Relaxed structures from a DFT study of Ge on Al's site in AlAs (F-43m)

They can include metastable forms and reference structures, such as a clean host or a free molecule. Learned potentials proposed many of the starting structures, and made any amorphous part.

A periodic cell (Al107As108Ge, net moment 1 μB), relaxed in HSE06:
216
Lattice="0 0 17.0359 0 17.0361 0 -17.0361 0 0" pbc="T T T"
Al -11.355 0 0
Al -5.681 0 0
Ge 0 0 0
Al -8.518 2.84 0
Al -2.853 2.853 0.005
Al -11.351 5.685 0
Al -5.685 5.684 0
Al 0 5.681 0
Al -14.196 8.518 0
Al -8.518 8.518 0
Al -2.84 8.518 0
Al -11.351 11.351 0
Al -5.685 11.351 0
Al 0 11.355 0
Al -14.183 14.183 0.005
Al -8.518 14.196 0
As -9.937 1.42 1.42
As -4.261 1.42 1.42
As -12.769 4.267 1.421
As -7.099 4.26 1.42
As -1.42 4.261 1.42
As -15.616 7.099 1.42
As -9.935 7.101 1.421
As -4.26 7.099 1.42
As -12.776 9.936 1.42
As -7.101 9.935 1.421
As -1.42 9.937 1.42
As -15.616 12.775 1.42
As -9.937 12.776 1.42
As -4.267 12.768 1.421
As -12.775 15.616 1.42
As -7.099 15.616 1.42
As -15.571 1.464 1.465
As -1.464 15.571 1.465
Al -8.518 0 2.84
Al -11.356 2.84 2.84
Al -5.681 2.84 2.841
Al -14.196 5.679 2.84
Al -8.518 5.679 2.84
Al -2.84 5.681 2.841
Al -11.357 8.518 2.841
Al -5.679 8.518 2.84
Al 0 8.518 2.84
Al -14.195 11.355 2.841
Al -8.518 11.357 2.841
Al -2.84 11.356 2.84
Al -11.355 14.195 2.841
Al -5.679 14.196 2.84
Al -2.853 0.004 2.853
Al -0.004 2.853 2.853
Al -17.031 14.183 2.853
Al -14.183 17.031 2.853
As -12.769 1.42 4.267
As -7.099 1.42 4.26
As -1.42 1.42 4.261
As -15.616 4.267 4.268
As -9.937 4.259 4.26
As -4.259 4.259 4.259
As -12.776 7.098 4.26
As -7.098 7.098 4.26
As -1.42 7.099 4.26
As -15.616 9.936 4.26
As -9.937 9.937 4.26
As -4.259 9.937 4.26
As -12.777 12.777 4.259
As -7.098 12.776 4.26
As -1.42 12.768 4.267
As -15.616 15.616 4.261
As -9.937 15.616 4.26
As -4.267 15.615 4.267
Al -11.351 0 5.685
Al -5.685 0 5.685
Al 0 0 5.681
Al -14.196 2.84 5.68
Al -8.518 2.84 5.679
Al -2.84 2.84 5.681
Al -11.357 5.679 5.679
Al -5.679 5.679 5.679
Al 0 5.685 5.685
Al -14.196 8.518 5.679
Al -8.518 8.518 5.679
Al -2.84 8.518 5.679
Al -11.357 11.357 5.679
Al -5.679 11.357 5.679
Al 0 11.351 5.685
Al -14.195 14.195 5.681
Al -8.518 14.196 5.679
Al -2.84 14.196 5.68
As -15.616 1.42 7.099
As -9.935 1.421 7.101
As -4.26 1.42 7.1
As -12.776 4.259 7.099
As -7.098 4.26 7.099
As -1.42 4.26 7.1
As -15.615 7.101 7.101
As -9.937 7.098 7.099
As -4.26 7.098 7.099
As -12.776 9.937 7.099
As -7.098 9.937 7.099
As -1.421 9.935 7.101
As -15.616 12.776 7.1
As -9.937 12.776 7.099
As -4.259 12.776 7.099
As -12.776 15.616 7.1
As -7.101 15.615 7.101
As -1.42 15.616 7.099
Al -14.196 0 8.518
Al -8.518 0 8.518
Al -2.84 0 8.518
Al -11.357 2.84 8.518
Al -5.679 2.84 8.518
Al 0 2.84 8.518
Al -14.196 5.679 8.518
Al -8.518 5.679 8.518
Al -2.84 5.679 8.518
Al -11.357 8.518 8.518
Al -5.679 8.518 8.518
Al 0 8.518 8.518
Al -14.196 11.357 8.518
Al -8.518 11.357 8.518
Al -2.84 11.357 8.518
Al -11.357 14.196 8.518
Al -5.679 14.195 8.518
Al 0 14.196 8.518
As -12.776 1.42 9.937
As -7.101 1.421 9.935
As -1.42 1.42 9.937
As -15.616 4.26 9.937
As -9.938 4.26 9.938
As -4.259 4.259 9.938
As -12.776 7.098 9.938
As -7.098 7.098 9.938
As -1.421 7.101 9.935
As -15.615 9.935 9.935
As -9.937 9.937 9.938
As -4.26 9.937 9.938
As -12.776 12.776 9.938
As -7.098 12.776 9.938
As -1.42 12.776 9.937
As -15.616 15.616 9.937
As -9.935 15.615 9.935
As -4.26 15.616 9.937
Al -11.351 0 11.351
Al -5.685 0 11.351
Al 0 0 11.355
Al -14.195 2.84 11.355
Al -8.518 2.84 11.357
Al -2.84 2.84 11.356
Al -11.357 5.679 11.357
Al -5.679 5.679 11.357
Al 0 5.684 11.351
Al -14.196 8.518 11.357
Al -8.518 8.518 11.357
Al -2.84 8.518 11.357
Al -11.357 11.357 11.357
Al -5.679 11.357 11.357
Al 0 11.351 11.351
Al -14.196 14.196 11.357
Al -8.518 14.195 11.357
Al -2.84 14.195 11.355
As -15.616 1.42 12.775
As -9.936 1.42 12.776
As -4.267 1.42 12.769
As -12.777 4.259 12.777
As -7.098 4.259 12.777
As -1.42 4.267 12.769
As -15.616 7.099 12.776
As -9.938 7.098 12.776
As -4.259 7.098 12.777
As -12.776 9.937 12.777
As -7.098 9.938 12.776
As -1.42 9.936 12.776
As -15.616 12.768 12.769
As -9.937 12.776 12.777
As -4.259 12.777 12.777
As -12.769 15.615 12.769
As -7.099 15.616 12.776
As -1.42 15.616 12.775
Al -14.183 0.004 14.183
Al -8.518 0 14.196
Al -11.355 2.84 14.196
Al -5.679 2.84 14.196
Al -17.031 2.853 14.183
Al -14.195 5.681 14.196
Al -8.518 5.679 14.196
Al -2.84 5.679 14.196
Al -11.357 8.518 14.196
Al -5.679 8.518 14.196
Al 0 8.518 14.196
Al -14.196 11.356 14.196
Al -8.518 11.357 14.196
Al -2.84 11.355 14.196
Al -11.356 14.196 14.196
Al -5.681 14.195 14.196
Al -0.004 14.183 14.183
Al -2.853 17.031 14.183
As -12.775 1.42 15.616
As -7.099 1.42 15.616
As -1.464 1.464 15.572
As -15.616 4.261 15.616
As -9.936 4.26 15.616
As -4.267 4.267 15.616
As -12.776 7.099 15.616
As -7.101 7.101 15.615
As -1.42 7.098 15.616
As -15.616 9.937 15.616
As -9.935 9.935 15.615
As -4.26 9.936 15.616
As -12.769 12.768 15.616
As -7.099 12.776 15.616
As -1.42 12.775 15.616
As -15.571 15.571 15.572
As -9.937 15.616 15.616
As -4.261 15.616 15.616
Al -14.183 2.853 17.032
Al -2.853 14.183 17.032

A periodic cell (Al107As108Ge, charge +1), relaxed in HSE06:
216
Lattice="0 0 17.0359 0 17.0361 0 -17.0361 0 0" pbc="T T T"
Al -11.345 0 0
Al -5.691 0 0
Ge 0 0 0
Al -8.518 2.842 0
Al -2.851 2.852 0.031
Al -11.36 5.677 -0.002
Al -5.676 5.677 0.002
Al 0 5.691 0
Al -14.195 8.518 0
Al -8.518 8.518 0
Al -2.842 8.518 0
Al 0 11.345 0
Al -11.36 11.36 0.002
Al -5.676 11.36 -0.002
Al -14.185 14.185 0.031
Al -8.518 14.195 0
As -15.618 1.419 1.419
As -9.935 1.42 1.42
As -4.271 1.421 1.421
As -12.785 4.251 1.422
As -7.1 4.26 1.419
As -1.421 4.271 1.421
As -15.616 7.101 1.421
As -9.94 7.096 1.419
As -4.26 7.1 1.419
As -12.776 9.937 1.419
As -7.096 9.94 1.419
As -1.42 9.935 1.421
As -15.615 12.765 1.421
As -9.937 12.776 1.419
As -4.251 12.785 1.422
As -12.765 15.615 1.421
As -7.101 15.616 1.421
As -1.418 15.618 1.419
Al -8.518 0 2.842
Al -11.354 2.838 2.838
Al -5.688 2.847 2.847
Al -14.198 5.682 2.838
Al -8.519 5.68 2.84
Al -2.847 5.688 2.847
Al -11.356 8.517 2.84
Al -5.68 8.519 2.84
Al 0 8.518 2.842
Al -14.189 11.348 2.847
Al -8.517 11.356 2.84
Al -2.838 11.354 2.838
Al -11.348 14.189 2.847
Al -5.682 14.198 2.839
Al -2.851 0.031 2.851
Al -0.031 2.851 2.851
Al -17.005 14.185 2.851
Al -14.185 17.005 2.851
As -12.785 1.422 4.251
As -7.1 1.419 4.26
As -1.421 1.421 4.271
As -15.614 4.251 4.251
As -9.939 4.258 4.258
As -4.261 4.261 4.261
As -12.778 7.097 4.258
As -7.099 7.099 4.259
As -1.419 7.1 4.26
As -15.617 9.937 4.26
As -9.937 9.937 4.259
As -4.258 9.939 4.258
As -12.775 12.775 4.261
As -7.097 12.778 4.258
As -1.422 12.785 4.251
As -15.615 15.615 4.271
As -9.937 15.617 4.26
As -4.251 15.614 4.251
Al -11.36 -0.002 5.677
Al -5.676 0.002 5.677
Al 0 0 5.691
Al -14.198 2.838 5.682
Al -8.519 2.84 5.68
Al -2.847 2.847 5.688
Al -11.357 5.679 5.679
Al -5.682 5.682 5.682
Al -0.002 5.677 5.676
Al -14.196 8.517 5.68
Al -8.518 8.518 5.68
Al -2.84 8.519 5.68
Al -17.034 11.36 5.677
Al -11.354 11.354 5.682
Al -5.679 11.357 5.679
Al -14.189 14.189 5.688
Al -8.517 14.196 5.68
Al -2.838 14.198 5.682
As -15.616 1.42 7.101
As -9.94 1.419 7.096
As -4.26 1.419 7.1
As -12.778 4.258 7.097
As -7.099 4.259 7.099
As -1.419 4.26 7.1
As -15.617 7.096 7.096
As -9.938 7.098 7.098
As -4.259 7.099 7.099
As -12.777 9.937 7.099
As -7.098 9.938 7.098
As -1.419 9.94 7.096
As -15.617 12.776 7.1
As -9.937 12.777 7.099
As -4.258 12.778 7.097
As -12.776 15.617 7.1
As -7.096 15.617 7.096
As -1.42 15.616 7.101
Al -14.195 0 8.518
Al -8.518 0 8.518
Al -2.842 0 8.518
Al -11.356 2.84 8.517
Al -5.68 2.84 8.519
Al 0 2.842 8.518
Al -14.196 5.68 8.517
Al -8.518 5.68 8.518
Al -2.84 5.68 8.519
Al -11.356 8.518 8.518
Al -5.68 8.518 8.518
Al 0 8.518 8.518
Al -14.196 11.356 8.519
Al -8.518 11.356 8.518
Al -2.84 11.356 8.517
Al -11.356 14.196 8.519
Al -5.68 14.196 8.517
Al 0 14.195 8.518
As -12.776 1.419 9.937
As -7.096 1.419 9.94
As -1.42 1.42 9.935
As -15.617 4.26 9.936
As -9.937 4.259 9.937
As -4.258 4.258 9.939
As -12.777 7.099 9.937
As -7.098 7.098 9.938
As -1.419 7.096 9.94
As -15.617 9.94 9.94
As -9.938 9.938 9.938
As -4.259 9.937 9.937
As -12.778 12.778 9.939
As -7.099 12.777 9.937
As -1.419 12.776 9.937
As -15.616 15.616 9.935
As -9.94 15.617 9.94
As -4.26 15.617 9.936
Al 0 0 11.345
Al -14.189 2.847 11.348
Al -2.847 14.189 11.348
Al -11.36 0.002 11.36
Al -8.517 2.84 11.356
Al -2.838 2.838 11.354
Al -17.034 5.677 11.359
Al -11.354 5.682 11.354
Al -5.679 5.679 11.357
Al -14.196 8.519 11.356
Al -8.518 8.518 11.356
Al -2.84 8.517 11.356
Al -11.357 11.357 11.357
Al -5.682 11.355 11.354
Al -0.002 11.36 11.36
Al -14.198 14.198 11.354
Al -8.519 14.196 11.356
Al -5.676 17.034 11.359
As -15.615 1.421 12.765
As -9.937 1.419 12.776
As -4.251 1.422 12.785
As -12.775 4.261 12.775
As -7.097 4.258 12.778
As -1.422 4.251 12.785
As -15.617 7.1 12.776
As -9.937 7.099 12.777
As -4.258 7.097 12.778
As -12.778 9.939 12.778
As -7.099 9.937 12.777
As -1.419 9.937 12.776
As -15.614 12.785 12.785
As -9.939 12.778 12.778
As -4.261 12.775 12.775
As -12.785 15.614 12.785
As -7.099 15.617 12.776
As -1.421 15.615 12.765
Al -14.185 0.031 14.185
Al -8.518 0 14.194
Al -11.348 2.847 14.189
Al -5.682 2.838 14.197
Al -17.005 2.852 14.185
Al -14.189 5.688 14.189
Al -8.517 5.68 14.196
Al -2.838 5.682 14.197
Al -11.356 8.519 14.196
Al -5.68 8.517 14.196
Al 0 8.518 14.194
Al -2.847 11.348 14.189
Al -14.198 11.354 14.198
Al -8.519 11.356 14.196
Al -11.354 14.198 14.198
Al -5.688 14.189 14.189
Al -0.031 14.185 14.185
Al -2.851 17.005 14.185
As -12.765 1.421 15.615
As -7.101 1.42 15.615
As -1.419 1.419 15.617
As -15.615 4.271 15.615
As -9.937 4.26 15.617
As -4.251 4.251 15.614
As -12.776 7.1 15.617
As -7.096 7.096 15.617
As -1.42 7.101 15.615
As -15.616 9.935 15.616
As -9.94 9.94 15.617
As -4.26 9.937 15.617
As -12.785 12.785 15.614
As -7.1 12.776 15.617
As -1.421 12.765 15.615
As -15.618 15.618 15.617
As -9.935 15.616 15.616
As -4.271 15.615 15.615
Al -14.185 2.851 17.005
Al -2.851 14.185 17.005

A periodic cell (Al107As108Ge, charge +1), relaxed in HSE06:
216
Lattice="0 0 17.0359 0 17.0361 0 -17.0361 0 0" pbc="T T T"
Al -11.345 0 0
Al -5.691 0 0
Ge 0 0 0
Al -8.518 2.842 0
Al -2.852 2.852 0.031
Al -5.677 5.677 0.002
Al 0 5.691 0
Al -14.195 8.518 0
Al -8.518 8.518 0
Al -2.842 8.518 0
Al 0 11.345 0
Al -11.36 11.36 0.002
Al -14.185 14.185 0.031
Al -8.518 14.195 0
As -15.618 1.419 1.418
As -9.935 1.421 1.42
As -4.271 1.421 1.421
As -12.785 4.251 1.422
As -7.1 4.261 1.419
As -1.421 4.271 1.421
As -15.616 7.101 1.42
As -9.94 7.096 1.419
As -4.26 7.1 1.419
As -12.776 9.937 1.419
As -7.096 9.94 1.419
As -1.421 9.935 1.42
As -15.615 12.765 1.421
As -9.937 12.776 1.419
As -4.251 12.785 1.422
As -12.765 15.615 1.421
As -7.101 15.616 1.42
As -1.419 15.618 1.419
Al -8.518 0 2.842
Al -11.354 2.839 2.838
Al -5.688 2.847 2.847
Al -14.198 5.682 2.838
Al -8.519 5.68 2.84
Al -2.847 5.688 2.847
Al -11.356 8.517 2.84
Al -5.68 8.519 2.84
Al 0 8.518 2.842
Al -14.189 11.348 2.847
Al -8.517 11.356 2.84
Al -2.839 11.354 2.838
Al -11.348 14.189 2.847
Al -5.682 14.198 2.838
Al -2.852 0.031 2.851
Al -0.031 2.852 2.851
Al -17.005 14.185 2.852
Al -14.185 17.005 2.852
As -12.785 1.422 4.251
As -7.1 1.419 4.26
As -1.421 1.421 4.271
As -15.614 4.252 4.251
As -9.939 4.258 4.258
As -4.261 4.261 4.261
As -12.778 7.097 4.258
As -7.099 7.099 4.259
As -1.419 7.1 4.26
As -15.617 9.937 4.26
As -9.937 9.937 4.259
As -4.259 9.939 4.258
As -12.775 12.775 4.261
As -7.097 12.778 4.258
As -1.422 12.785 4.251
As -15.615 15.615 4.271
As -9.937 15.617 4.26
As -4.251 15.614 4.251
Al -11.36 -0.002 5.677
Al -5.677 0.002 5.676
Al 0 0 5.691
Al -14.198 2.839 5.682
Al -8.519 2.84 5.68
Al -2.847 2.847 5.688
Al -11.357 5.679 5.679
Al -5.682 5.682 5.682
Al -0.002 5.677 5.677
Al -14.196 8.517 5.68
Al -8.518 8.518 5.679
Al -2.84 8.519 5.68
Al -11.355 11.355 5.682
Al -5.679 11.357 5.679
Al 0.002 11.36 5.676
Al -14.189 14.189 5.688
Al -8.517 14.196 5.68
Al -2.839 14.198 5.682
As -15.616 1.421 7.101
As -9.94 1.419 7.096
As -4.26 1.419 7.099
As -12.778 4.259 7.097
As -7.099 4.259 7.099
As -1.419 4.261 7.1
As -15.617 7.096 7.096
As -9.938 7.098 7.098
As -4.259 7.099 7.099
As -12.777 9.937 7.099
As -7.098 9.938 7.098
As -1.419 9.94 7.096
As -15.617 12.776 7.099
As -9.937 12.777 7.099
As -4.258 12.778 7.097
As -12.776 15.617 7.099
As -7.096 15.617 7.096
As -1.421 15.616 7.101
Al -14.195 0 8.518
Al -8.518 0 8.518
Al -2.842 0 8.518
Al -11.356 2.84 8.517
Al -5.68 2.84 8.519
Al 0 2.842 8.518
Al -14.196 5.68 8.517
Al -8.518 5.68 8.518
Al -2.84 5.681 8.519
Al -11.357 8.518 8.518
Al -5.68 8.518 8.518
Al 0 8.518 8.518
Al -14.196 11.356 8.519
Al -8.518 11.357 8.518
Al -2.84 11.356 8.517
Al -11.356 14.196 8.519
Al -5.68 14.196 8.517
Al 0 14.195 8.518
As -12.776 1.419 9.936
As -7.096 1.419 9.94
As -1.421 1.421 9.935
As -15.617 4.26 9.936
As -9.937 4.259 9.937
As -4.258 4.259 9.939
As -12.777 7.099 9.937
As -7.098 7.098 9.938
As -1.419 7.096 9.94
As -15.617 9.94 9.94
As -9.938 9.938 9.938
As -4.259 9.937 9.937
As -12.778 12.778 9.939
As -7.099 12.777 9.937
As -1.419 12.776 9.936
As -15.616 15.616 9.935
As -9.94 15.617 9.94
As -4.26 15.617 9.936
Al 0 0 11.345
Al -14.189 2.847 11.348
Al -2.847 14.189 11.348
Al -11.36 0.002 11.359
Al -5.677 -0.002 11.359
Al -8.517 2.84 11.356
Al -2.838 2.839 11.354
Al -17.034 5.677 11.359
Al -11.355 5.682 11.354
Al -5.679 5.679 11.357
Al -14.196 8.519 11.355
Al -8.518 8.518 11.356
Al -2.84 8.517 11.356
Al -11.357 11.357 11.357
Al -5.682 11.355 11.354
Al -0.002 11.36 11.359
Al -14.198 14.198 11.354
Al -8.519 14.196 11.356
As -15.615 1.421 12.765
As -9.937 1.419 12.776
As -4.251 1.422 12.785
As -12.775 4.261 12.775
As -7.097 4.259 12.777
As -1.422 4.252 12.785
As -15.617 7.1 12.775
As -9.937 7.099 12.777
As -4.259 7.097 12.777
As -12.778 9.939 12.777
As -7.099 9.937 12.777
As -1.419 9.937 12.776
As -15.614 12.785 12.785
As -9.939 12.778 12.778
As -4.261 12.775 12.775
As -12.785 15.614 12.785
As -7.1 15.617 12.776
As -1.421 15.615 12.765
Al -14.185 0.032 14.184
Al -8.518 0 14.194
Al -11.348 2.847 14.189
Al -5.682 2.839 14.197
Al -17.005 2.852 14.184
Al -14.189 5.688 14.189
Al -8.517 5.68 14.196
Al -2.838 5.682 14.197
Al -11.356 8.519 14.196
Al -5.68 8.517 14.196
Al 0 8.518 14.194
Al -2.847 11.348 14.189
Al -14.198 11.354 14.197
Al -8.519 11.356 14.196
Al -11.354 14.198 14.197
Al -5.688 14.189 14.189
Al -0.031 14.185 14.184
Al -2.852 17.005 14.184
As -12.765 1.421 15.615
As -7.101 1.421 15.615
As -1.419 1.419 15.617
As -15.615 4.272 15.615
As -9.937 4.26 15.617
As -4.251 4.251 15.614
As -12.776 7.1 15.617
As -7.096 7.096 15.617
As -1.42 7.101 15.615
As -15.616 9.935 15.615
As -9.94 9.94 15.617
As -4.26 9.937 15.617
As -12.785 12.785 15.614
As -7.1 12.776 15.617
As -1.421 12.765 15.615
As -15.618 15.618 15.617
As -9.935 15.616 15.615
As -4.271 15.615 15.615
Al -14.185 2.852 17.005
Al -11.36 5.677 17.034
Al -5.677 11.36 17.034
Al -2.852 14.185 17.005
